{"compound": "interfacial Si dangling bond (C₃ back-bonds) at nitrided SiO2 on polar 4H-SiC", "system": "0.7 Å into the 4H-SiC from interface 1, the Si face, (0001), of 4H-SiC against nitrided SiO2, total charge 0, reaction: Si• + H2S → Si-SH + H", "method": "HISS", "remark": "one path at one site in one model; the bonds that change differ from those named; not checked against measurements", "Ea (forward) [eV]": 0.16}
{"compound": "O-vacancy defect near the interface of an amorphous HfO2 film on amorphous SiO2", "system": "0.6 Å into the amorphous HfO2 from interface 2, total charge +2, reaction: H in the O vacancy + H on a nearby anion → the vacancy + H2", "method": "HISS", "remark": "one path at one site in one model; may include a change elsewhere in the stack; the reactants have a lower arrangement; not checked against measurements", "Ea (forward) [eV]": 1.48}
{"compound": "Ga dangling bond back-bonded to three N atoms near the interface of SiO2 on the polar faces of Al0.25Ga0.75N", "system": "0.6 Å into the Al0.25Ga0.75N from interface 1, the metal face, (0001), of Al0.25Ga0.75N against SiO2, total charge 0, reaction: among the atoms of Ga• + HCl, a step that breaks Ga-Cl, Ga-H, Ga-O and Cl-H and forms Al-Cl and O-H", "method": "r2SCAN+rVV10", "remark": "one path at one site in one model; a more direct path may be much lower; may include a change elsewhere in the stack; not checked against measurements", "Ea (forward) [eV]": 0.03, "barrier height for the reverse reaction [eV]": 0.96}
{"compound": "As_2O≡Ga• centre near the interface of Al2O3 on cation-terminated In0.5Ga0.5As(001)", "system": "0.5 Å into the In0.5Ga0.5As from interface 2, the lower cation-terminated (001) face of In0.5Ga0.5As against Al2O3, total charge -1, reaction: Ga-H + H in a bond of the channel → bare Ga + H2", "method": "HSE06", "remark": "one path at one site in one model; the bonds that change differ from those named; not checked against measurements", "Ea (forward) [eV]": 0.83, "barrier height for the reverse reaction [eV]": 0.69, "total-energy change from initial to final state [eV]": 0.14}